Calculated properties

## SrCd2Ge2 (I4/mmm), neutral carbon interstitial defect, 25-atom cell, chemical potentials of the pure elements
r2SCAN results
energy of formation: 2.73 eV

## Sc6P2S3O (P-1), neutral scandium vacancy (next to 2 O, 1 P and 3 S), 36-atom cell, chemical potentials of the pure elements
HSE06 results
remark: doubtful: it includes the strain energy of another functional's geometry
energy of formation: 0.73 eV